Calculated properties

wurtzite Zn0.67Mg0.33O with Sc on 8.33% of the cation sites and compensating vacancies on 4.17% of the cation sites, stress-free, one quasi-random Zn26Mg16Sc4O48 cell, single domain by DFT (LDA) (remark: the same calculation in r2SCAN+rVV10 missed its lab check; uncertain, as one strain is very soft) → piezoelectric constant d31 -28.4 pm/V, piezoelectric constant d15 -8.4 pm/V
HfC (space group Fm-3m), interstitial B, under 1 bar each of B2H6 and H2, if no compound forms by PBEsol on rescaled r2SCAN geometries (remark: not checked against measurements) → log10 of the solubility in B atoms per host atom (100 °C) -30.0, log10 of the solubility in B atoms per host atom (400 °C) -14.2, log10 of the solubility in B atoms per host atom (800 °C) -6.7
amorphous mixed oxide of indium, gallium and zinc in the atomic proportions 1:3:2, O atom (bonded to 2 Ga and 2 Zn; 3.22 Å from the defect) at an O vacancy holding one H (charge -1; as H on metal; the missing O was bonded to 2 Ga and 1 Zn; nearest metals Ga at 1.5 Å, Ga at 1.6 Å, Zn at 2.0 Å, Ga at 3.5 Å and Zn at 3.5 Å) by HSE06 on r2SCAN geometries (remark: such values missed their lab check; a learned potential made the glass; metals trap two of the electrons, and in HSE06 such forms are almost never as stable as charge +1) → quadrupole coupling C_Q of ¹⁷O 2.40 MHz
amorphous In-Ga oxide (In:Ga = 3:1), In atom (bonded to 5 O at 2.08 to 2.17 Å), defect-free, quenched sample 5 by DFT (r2SCAN) (remark: such values missed their lab check, which had only other elements; a learned potential made the glass) → quadrupole coupling C_Q of ¹¹⁵In 142 MHz, field-gradient asymmetry η 0.77
diamond cubic Si (space group Fd-3m), Te–vacancy complex (TeSi–VSi), charge 0, spin 1, about C3v symmetry, nucleus: Si with 4 Si at 2.36 to 2.37 Å, 3.97 Å from the atom with the most spin, mean of 6 alike by DD-PBE0 on HSE06 geometries (remark: the ground state is unsure) → net spin on the atom (in its Voronoi cell) 0.033 electrons
Zn on Si's site near the interface of amorphous SiO2 on amorphous InGaZnO4, 1.0 Å into the amorphous SiO2 from interface 1, at a site bonded to 4 O, Fermi level at the VBM of amorphous InGaZnO4, against hcp Zn and Si by DFT (r2SCAN) (remark: one site in one model; includes a wider rearrangement of the stack; not converged with the cell's size; not checked against measurements) → formation energy (charge +2) 7.30 eV, formation energy (charge +1) 7.44 eV
Si2 Ta1 (space group P6₂22), Bi diffusing by the vacancy mechanism, on Si's site, paired with a vacancy of Si by DFT (r2SCAN) (remark: not checked against measurements) → solute-vacancy binding energy (positive if they attract) 1.00 eV
elementary step SiH₂Cl₂* → SiHCl₂* + H* on CoSi(100) (Co/Si termination, PF₃ precoverage 4.3 nm⁻²), 1.17 nm² cell by RPBE//rev-vdW-DF2 → reverse activation barrier from the separately adsorbed products 0.24 eV, energy of the transition state relative to the gas-phase reactant 0.89 eV, energy of the transition state less that on the clean surface, both relative to the gas 1.29 eV
surface step Ru(CO)₄* + O* → Ru(CO)₃* + CO₂* on an Ru(0001) slab carrying 10.1 preadsorbed O atoms per nm², 1.59 nm² cell by rev-vdW-DF2 (remark: this method missed its lab check on clean surfaces' barriers; a ligand is bound by another atom than usual; the barrier may be too high, as the path starts above the reactants' lowest state; the barrier may be too low, as DFT didn't follow the whole path; DFT didn't follow the whole path) → activation barrier from the separately adsorbed reactants 2.20 eV
N1 Ti2 (space group P4₂/mnm), Ga diffusing by the vacancy mechanism, on Ti's site, paired with a vacancy of Ti, rich limits set by the pure elements or spontaneous vacancies, ignoring other compounds by optB86b-vdW on r2SCAN geometries (remark: the same calculation in r2SCAN missed its lab check; diffusion in real samples may be far faster) → activation energy of diffusion with equilibrium vacancies (Ti-rich) 5.74 eV, activation energy of diffusion with equilibrium vacancies (N-rich) 3.56 eV
amorphous In-Zn mixed oxide with a molar In-to-Zn ratio of 5:1, O atom (bonded to 3 In; 3.63 Å from the defect) at an O vacancy holding two H (charge +2; as one H on metal and a hydroxyl; the missing O was bonded to 2 In and 1 Zn; nearest metals Zn at 1.9 Å, In at 2.3 Å, In at 2.5 Å, Zn at 2.7 Å and In at 3.4 Å) by HSE06 on r2SCAN geometries (remark: such values missed their lab check; a learned potential made the glass) → quadrupole coupling C_Q of ¹⁷O 2.66 MHz
F-43m BAs host with beryllium incorporated at 1.56% of the boron lattice positions (5.7×10²⁰ cm⁻³), periodic array of neutral dopants, at the undoped r2SCAN lattice, no spin-orbit coupling by DFT (r2SCAN) (remark: not checked against measurements) → band velocity relative to the undoped band's (corrected for the array's band folding, at the Fermi surface) 0.98, spectral weight kept by the unfolded band (at the Fermi surface) 94 %, share of the band on Be (at the Fermi surface) 1.9 %, share of the band on the replaced atom before doping (at the Fermi surface) 0.7 %
ZB GaAs, Sn–vacancy complex (SnGa–VAs), charge 0, atom: Ga with 3 As at 2.48 to 2.70 Å and 1 Ga at 2.78 Å, 2.0 Å from the defect by PBEsol ΔSCF on r2SCAN geometries (remark: such values missed their lab check, which had only other elements; one k-point can split like atoms by about 0.3 eV) → core-level Ga 2p binding-energy shift (relative to the perfect crystal) -0.24 eV
hydroxylated hexagonal La₂O₃(0001) at a coverage of 10.0 OH per nm², band of the O-H stretch of weakly hydrogen-bonded OH bonded to Hf and two La (one mode per cell) at the reacting site after the step O-H* + O-HfCl3* → (O)2HfCl2* + HCl (earlier: HfCl4 binds at O-H and loses Cl as HCl), 1.2 nm² cell by DFT (PBEsol) (remark: such values missed their lab check in r2SCAN+rVV10; one of several forms of this termination; the product may have lower forms) → harmonic wavenumber 3319 cm-1
Ga vacancy decorated with 2 H atoms near the Al₂SiO₅/GaN(0001) interface, 3.5 Å into the GaN from interface 1, the Ga face, (0001), of GaN against Al2SiO5 by TASK (remark: one site in one model; a metastable level in HSE06; the same calculation in HSE06 missed its lab check) → transition level above valence band of GaN (0/-1) 0.78 eV
B-Ta₂O₅, Co at an interstitial site (Coᵢ) by hybrid DFT (HSE06) → distance from the Co atom to its nearest neighbour, O (charge +5) 1.77 Å, distance from the Co atom to its nearest neighbour, O (charge +4) 1.78 Å, distance from the Co atom to its nearest neighbour, O (charge +3) 1.86 Å, distance from the Co atom to its nearest neighbour, O (charge +2) 1.95 Å, distance from the Co atom to its nearest neighbour, O (charge +1) 2.02 Å
amorphous mixed oxide of indium, gallium and zinc in the atomic proportions 3:2:1, In atom (neighbours O at 2.10, 2.12, 2.14, 2.15 and 2.18 Å; nearest metal Zn at 3.10 Å; 4.58 Å from the defect) at an O vacancy with one H 3.3 Å away (charge 0; as H on metal; the missing O was bonded to 1 Ga and 3 Zn; the metals nearest to the vacant site are Ga at 1.7 Å, In at 1.9 Å, Zn at 2.2 Å, Ga at 3.3 Å and In at 3.8 Å) by DFT (r2SCAN) (remark: a learned potential made the glass; this form is never the stable one in HSE06) → net s spin on the atom (in its PAW sphere) 0.003 electrons, net p spin on the atom (in its PAW sphere) 0.002 electrons, net d spin on the atom (in its PAW sphere) 0.001 electrons
CF₂ on an isolated monolayer of MoSe₂, coverage 0.66 per nm², intact by RPBE-D3//r2SCAN+rVV10 (remark: not checked against measurements) → adsorption energy (negative if bound) -0.14 eV
2H-WSe2 (P63/mmc) with Br on 1% of the Se sites (3.2×10²⁰ cm⁻³), bulk layered crystal, periodic array of neutral dopants, at the undoped r2SCAN+rVV10 lattice by r2SCAN on r2SCAN+rVV10 geometries (remark: not checked against measurements) → change from spin-orbit coupling in the Fermi level's depth in the band (undoped host with as many electrons in rigid bands) -0.003 eV
O_i near the a-HfO₂/a-Al₂O₃ interface, 1.5 Å into the amorphous Al2O3 from interface 1, bonded to 2 O at charge +2, bonded to 2 Al + 1 Hf at charge -2, Fermi level at the VBM of amorphous HfO2, against O2 molecules by hybrid DFT (HSE06) (remark: one site in one model; not checked against measurements) → formation energy (charge +2) 0.17 eV, formation energy (charge +1) 0.26 eV, formation energy (charge 0) 0.32 eV
single Ir atom adsorbed on Ni(100) by transition-state theory on RPBE (remark: the same calculation in r2SCAN+rVV10 missed its lab check on barriers) → rate per path of hopping in the easiest direction (25 °C) 3.5e-07 s⁻¹, rate per path of hopping in the easiest direction (100 °C) 0.0022 s⁻¹, rate per path of hopping in the easiest direction (250 °C) 45 s⁻¹, rate per path of hopping in the easiest direction (400 °C) 11000 s⁻¹
gaseous Rh(C5Me5)(C2H4), name: (ethylene)(pentamethylcyclopentadienyl)rhodium by binary-encounter-Bethe (BEB) theory on G0W0 levels//ωB97X-D3(BJ) (remark: not checked against measurements) → total electron-impact ionization cross section at 8 eV 0.640 Å², total electron-impact ionization cross section at 10 eV 2.39 Å², total electron-impact ionization cross section at 12 eV 4.54 Å², total electron-impact ionization cross section at 15 eV 9.00 Å², total electron-impact ionization cross section at 20 eV 18.0 Å², total electron-impact ionization cross section at 30 eV 30.5 Å²
SiH3Cl adsorbed on Si-terminated PtSi(011) (axes b < a < c) precovered with 4.4 PF3 per nm², 1.58 nm² cell by optB88-vdW//rev-vdW-DF2 (remark: the same calculation in rev-vdW-DF2 missed its lab check on clean surfaces; the layer rearranges into a lower form than its reference; the search may have missed a lower arrangement of the layer) → adsorption energy (negative if bound) -0.41 eV, change in adsorption energy from the clean surface (positive if weaker) -0.01 eV
the reaction CO* → C* + O* on Si/Ti-terminated Ti5Si3(0001) by rev-vdW-DF2 (remark: not checked against measurements; the program warned about an electronic state; an adsorbed atom has sunk below the surface) → reaction energy (each species adsorbed separately) -5.06 eV
HfO₂(-111) (monoclinic, fluorinated, F coverage 18.3 nm⁻²), surface F atom (bonded to Hf, and to Zr of the adsorbate; 0.6 Å below the adsorbate-free surface's top heavy atom) beside intact adsorbed ZrCl4, coverage 0.76 per nm² by HSE06 ΔSCF on r2SCAN+rVV10 geometries (remark: its lab check passed, but had no case like this; the surface is metastable, as it has a lower form; partly dissociated, with a bond stretched by over 18%) → core-level F 1s binding energy (from the vacuum level of the adsorbate-free surface, calibrated to one measured line) 691.43 eV
F-43m GaP host with carbon incorporated at 1.56% of the gallium lattice positions (3.9×10²⁰ cm⁻³), periodic array of neutral dopants, at the undoped r2SCAN lattice, no spin-orbit coupling by LAK on r2SCAN geometries (remark: not checked against measurements) → magnetic moment per dopant 0.15 μB, magnetic moment on C 0.02 μB, magnetic moment on C's neighbors 0.04 μB
Ga dangling bond (backed by three N) with Si in place of the Ga near the interface of HfO2 on GaN(0001), 0.7 Å into the GaN from interface 1, the Ga face, (0001), of GaN against HfO2 by TASK (remark: one site in one model; shallow levels aren't counted) → stable charge with the Fermi level at the VBM of GaN 2 e, stable charge with the Fermi level at the CBM of GaN 0.00 e
N1 Nb1 (space group P-6m2), Rh impurity, rich limits set by the pure elements or spontaneous vacancies, ignoring other compounds by RPBE on r2SCAN geometries (remark: not checked against measurements) → equilibrium activation energy of diffusion as an interstitial, from its most stable site (Nb-rich) 8.08 eV, equilibrium activation energy of diffusion as an interstitial, from its most stable site (N-rich) 9.99 eV
In₂O₃:Hf (Ia-3, [Hf] = 4.8×10²⁰ cm⁻³, 1.56% of In sites), periodic array of neutral dopants, site beside 6 O, at the undoped r2SCAN lattice, site symmetry 2, no spin-orbit coupling by LAK on r2SCAN geometries (remark: not checked against measurements; another form is close in energy, and other methods may prefer it) → shift of the valence band edge on doping (aligned at the host's cores) -0.022 eV, spectral weight kept by the valence band edge 96 %, share of the valence band edge on Hf 0.0 %, shift of the conduction band edge on doping (aligned at the host's cores) 0.017 eV, spectral weight kept by the conduction band edge 99 %, share of the conduction band edge on Hf 0.4 %
β-Si₃N₄(0001) (6.0 NH₂/nm², 6.0 NH/nm²), O atom (bonded to C and Ti; accepting an H bond from N; one of 4 alike) of intact adsorbed Ti(OiPr)4, coverage 0.67 per nm² by PBEsol ΔSCF on r2SCAN+rVV10 geometries (remark: not checked against measurements) → core-level O 1s binding-energy shift (relative to O bonded to C and Ti in gaseous Ti(OiPr)4) -1.48 eV
zinc-blende CdTe (space group F-43m), Ta on Cd's site, in the growth that favours it most, with chemical potentials relative to the elements of -0.09 eV for Ta and -0.4 eV for Cd by r2SCAN+rVV10 with HSE06 band edges (remark: not checked against measurements) → formation energy with Fermi level at valence band top (charge +3) 0.60 eV, formation energy with Fermi level at valence band top (charge +2) 0.81 eV, formation energy with Fermi level at valence band top (charge +1) 1.27 eV, formation energy with Fermi level in mid gap 2.06 eV
MoCl₄* → MoCl₃* + Cl* on Mo(321) precovered with 5.4 Si/nm², 1.11 nm² cell by r2SCAN+rVV10//rev-vdW-DF2 (remark: the same calculation in rev-vdW-DF2 missed its lab check on clean surfaces' barriers; it may split as it lands) → activation barrier from the adsorbed reactant 0.04 eV